Computed values

[PBEsol] Ni₃CoGe₂Si₂ [P4mm], -0.8% [001] uniaxial strain: mean strain normal to the load axis = 0.260 %
[PBEsol] ordered Mg₀.₅Cd₀.₅Sn₀.₅Ge₀.₅O₃ [R3], -1% [11̄00] uniaxial strain: mean strain normal to the load axis = 0.318 %
[PBEsol] ordered Mg₀.₅Cd₀.₅SnO₃ [R3], +1% [11̄00] uniaxial strain: mean strain normal to the load axis = -0.333 %
[r²SCAN] Cs2SrV4O12 [P4/mmm], +3% uniaxial strain along [001]: mean strain normal to the load axis = -0.712 %
[PBE] RuNiAl2 [P4mm], +0.5% uniaxial strain along [001]: mean strain normal to the load axis = -0.142 %
[PBEsol] HfBa₄O₆ [R3̄c], +1.5% [0001] uniaxial strain: mean strain normal to the load axis = -0.370 %
[PBEsol] NaZn2Ge2 [I4/mmm], +2% uniaxial strain along [001]: mean strain normal to the load axis = -0.456 %
[PBEsol] Zr₃P₂S₃ [P6̄2m], -0.5% [0001] uniaxial strain: mean strain normal to the load axis = 0.060 %
[r2SCAN+D3(BJ)] BiSbTe₃ [P3m1], +4.5% [112̄0] uniaxial strain: mean strain normal to the load axis = -1.565 %
[PBEsol] Al₂GaIn₃N₆ [P3m1], -1% [0001] uniaxial strain: mean strain normal to the load axis = 0.289 %
[PBE+D3(BJ)] PtMoS₄ [P3̄m1], -2% [0001] uniaxial strain: mean strain normal to the load axis = 0.203 %
[PBEsol] AlTi₃HfN₃ [P6̄m2], -2% [112̄0] uniaxial strain: mean strain normal to the load axis = 0.454 %
[PBE+D3(BJ)] Hf2SSe3 [P3m1], +1.2% uniaxial strain along [11-20]: mean strain normal to the load axis = -0.217 %
[PBEsol] wurtzite gallium arsenide [P6₃mc], +1.2% [0001] uniaxial strain: mean strain normal to the load axis = -0.188 %
[PBE+D3(BJ)] ordered In₀.₂₅Ga₀.₇₅Se [P3m1], +0.75% [112̄0] uniaxial strain: mean strain normal to the load axis = -0.190 %
[PBEsol] ordered ScIn₀.₅Ga₀.₅O₃ [R3], -1.2% [112̄0] uniaxial strain: mean strain normal to the load axis = 0.429 %
[PBEsol] Al2AsSb [P-4m2], -1% uniaxial strain along [110]: mean strain normal to the load axis = 0.338 %
[PBEsol] Ti2Ga2SnGe [P4mm], +1% uniaxial strain along [110]: mean strain normal to the load axis = -0.168 %
[rVV10] titanium disulfide [P6₃/mmc], -1% [0001] uniaxial strain: mean strain normal to the load axis = 0.090 %
[PBEsol] LaYS3 [P3m1], +1% uniaxial strain along [11-20]: mean strain normal to the load axis = -0.457 %
[PBE+D3(BJ)] ordered In₀.₅Ga₀.₅S₀.₂₅Se₀.₇₅ [P3m1], -1% [112̄0] uniaxial strain: mean strain normal to the load axis = 0.230 %
[PBE] NiCoRuSi₆ [P3m1], +1% [112̄0] uniaxial strain: mean strain normal to the load axis = -0.333 %
[r²SCAN] In₂NAs [R3m], +1% [0001] uniaxial strain: mean strain normal to the load axis = -0.276 %
[PBEsol] Sn₆Cu₂Pd₃Co [P3̄m1], -2% [0001] uniaxial strain: mean strain normal to the load axis = 0.680 %
[PBE] NbHfCN [R3m], -1.5% [0001] uniaxial strain: mean strain normal to the load axis = 0.406 %
[PBEsol] 4H-silicon carbide [P6₃mc], +1.6% [11̄00] uniaxial strain: mean strain normal to the load axis = -0.233 %
[PBEsol] NbSiC2 [P3m1], -0.75% uniaxial strain along [1-100]: mean strain normal to the load axis = 0.178 %
[PBEsol] Ga₂InP₃ [P3m1], -1% [0001] uniaxial strain: mean strain normal to the load axis = 0.220 %
[PBEsol] ordered BaZr₀.₅Ti₀.₅O₃ [P4/mmm], +0.5% [001] uniaxial strain: mean strain normal to the load axis = -0.113 %
[PBEsol] ordered Cd₀.₄Zn₀.₆Se₀.₂Te₀.₈ [R3m], -1.6% [11̄00] uniaxial strain: mean strain normal to the load axis = 0.501 %
[PBEsol] ordered AlP₀.₅Sb₀.₅ [P3m1], -2% [112̄0] uniaxial strain: mean strain normal to the load axis = 0.487 %
[PBE+D3(BJ)] HfSSe [P3m1], +1.5% [11̄00] uniaxial strain: mean strain normal to the load axis = -0.260 %